Q: What does r²SCAN give for ScOs2Ge in Fm-3m?
A: The heat of formation is -0.2 eV atom⁻¹.

Q: What does GGA-PBE give for CeAsTe in Pnma?
A: The heat of formation is -1.2 eV atom⁻¹.

Q: What does r²SCAN give for GdOs2 in P6_3/mmc?
A: The modulus of rigidity is 47.7 GPa and the Young modulus is 133 GPa.

Q: What does r2SCAN+rVV10 give for Al(OH)3 (aluminium hydroxide) in R3c?
A: The total magnetic moment per atom is 0.0 μB per atom.

Q: What does r²SCAN give for Ti2N2ICl in P2_1/m?
A: The calculated band gap E_g is 0.0 eV.

Q: What does r²SCAN give for LiCuGe in Cmcm?
A: The average volume per atom is 14 Å³/atom.

Task: estimate the r²SCAN result for Ti3MoAl4 in I4/mmm.
Answer: average volume per atom 16 Å³/atom

Task: estimate the G₀W₀@r2SCAN result for LuAcS3 in Cmcm (start: r²SCAN).
Answer: minimum direct G0W0 band gap (r2SCAN starting point) 2.66 eV and G₀W₀/r²SCAN gap difference E_g(direct) − E_g(fundamental) 0.50 eV

Task: estimate the r2SCANh result for Sr5Ta4O15 in P-3c1.
Answer: average volume per atom 13 Å³/atom

Task: estimate the r2SCAN+rVV10 result for Ba3Ag2C6S4 in R32.
Answer: total magnetic moment per atom 0.0 μB per atom

Q: What does r2SCAN+rVV10 give for RbOH·4H2O in Imm2?
A: The heat of formation is -1.2 eV atom⁻¹.

Q: What does HSE give for NaHSe in Ama2?
A: The calculated minimum direct energy gap is 3.72 eV.